DFT results

Q: What does DFT-HSE06 give for neutral Sb on the P site in Al3P2Sb in Imm2 (54-atom simulation cell)?
A: The theoretical width of the largest electronic gap close to EF is 1.392 eV and the theoretical energy of the lowest unoccupied state relative to the highest occupied state is 1.392 eV.

Q: What does DFT-r2SCAN give for Zn substituting for Al in Zr2V3Al in R-3m (1 in 4)?
A: The substitution energy E_sub is 0.52 eV.

Task: estimate the DFT-r2SCAN result for VW8 in I4/mmm.
Answer: average volume per atom 15.6 A^3/atom

Q: What does DFT-HSE06 give for a (10-10) film of MgLaCu2 (about 8 Å thick, with Au for the outermost Cu)?
A: The DOS within ~0.2 eV of EF is 0.523 states/eV per atom.

Task: estimate the WC result for a (110) slab of Mo3GeSi5 in Imm2 (film thickness 12.2 Å).
Answer: work function 4.70 eV

Task: estimate the r2SCAN+rVV10 result for Sb replacing As (site 3 of 3) in TeAs2 in P-3m1 (1 out of 42).
Answer: theoretical energy of the lowest unoccupied state relative to the highest occupied state 0.000 eV

Task: estimate the r2SCAN+SOC result for Ga3NiPt4La2 in C222.
Answer: DOS within ~0.4 eV of EF 0.604 states/eV per atom

Task: estimate the r2SCAN+rVV10 result for a (001) slab of BiSnAu2In in C2/m (film thickness 8.1 Å) (remark: doubtful: it includes the strain energy of another functional's geometry).
Answer: surface energy γ 0.53 J m⁻²

Q: What does DFT-HSE06 give for a (110) slab of ZnCN2 in I-42d (film thickness 6.2 Å) (remark: doubtful: the cells may differ in a second way, such as a distortion that only some of them made, so their differences needn't come from the stated change)?
A: The electron affinity is 2.19 eV.

Q: What does PET-OMat-S (machine-learned potential) give for ordered PbCdSn2Te0.5S3.5 in Cm?
A: The formation energy from the elements is -0.44 eV per atom.

Q: What does DFT-r2SCAN give for a substitutional Sc dopant (12-fold site) in A15 W (1 out of 32)?
A: The a is 5.064 angstrom, the doped-site bond distance d_avg, averaged over the 12 nearest neighbours is 2.866 angstrom and the relative change in volume per atom is 0.567 %.

Q: What does DFT-HSE06 give for Co2Cs4Se3SF2 in Cm?
A: The average volume per atom is 23.9 A^3/atom.

Q: What does DFT-r2SCAN give for a neutral Zn interstitial in Cd5Zn3Se8 in Cm (32-atom cell)?
A: The displacement d_max of the most displaced host atom is 0.208 angstrom.

Task: estimate the DFT-r2SCAN result for a (010) slab of HgAg2GeS3Se in Cm (film thickness 7.9 Å).
Answer: ionization potential 6.34 eV

Q: What does DFT-PBEsol give for a neutral O interstitial in Zr4C2SbAs in P-6m2 (32-atom cell, from the pure elements)?
A: The ΔEf is -1.94 eV.

Task: estimate the DFT-r2SCAN result for the (100) surface of LaPdSi in I41md (8.5 Å film).
Answer: mean distance to the closest neighbouring atom 2.634 angstrom, film thickness t from the outermost nuclear positions 6.500 angstrom and separation of the closest pair of atoms 2.333 angstrom

Task: estimate the DFT-r2SCAN result for a (10-10) slab of Sn3PtRh2La3 in P-62m (film thickness 6.5 Å).
Answer: DOS within ~0.2 eV of EF 0.554 states/eV per atom

Task: estimate the DFT-PBEsol result for Sn substituting for Sb (site 3 of 3) in La2Ir3AgSb4 in C222 (1 in 12).
Answer: substitution energy E_sub 0.23 eV

Task: estimate the DFT (LDA) result for SrRhGe3 in I4mm.
Answer: DOS within ~0.4 eV of EF 0.387 states/eV per atom

Q: What does DFT-PBEsol give for Fe3Ti2Sb2 in R3m?
A: The harmonic mean of the directional hole effective masses is 0.882 m0, the Voigt–Reuss–Hill shear modulus is 100.5 GPa, the E_Hill is 255.3 GPa, the C11 is 323.4 GPa and the C12 is 122.2 GPa.

Q: What does DFT-r2SCAN give for a (10-10) slab of HgCd2O3 in R-3m (film thickness 5.9 Å)?
A: The surface energy γ is 0.77 J m⁻².

Q: What does MACE-MPA-0 (machine-learned potential) give for Al substituting for Pb in Sr2CaPbSe4 in P2/m (1 in 4)?
A: The substitution energy E_sub is 0.84 eV.

Task: estimate the EAM (force field) result for AuPd2Zr in I4/mmm.
Answer: average volume per atom 17.8 A^3/atom

Q: What does PET-OMat-S+D3(BJ) (machine-learned potential) give for a neutral Al vacancy in Al2Se5 in C2/m (42-atom cell, Se-rich) (remark: doubtful: the cell's symmetry or starting geometry may have kept it from a lower structure)?
A: The ΔEf is 1.76 eV.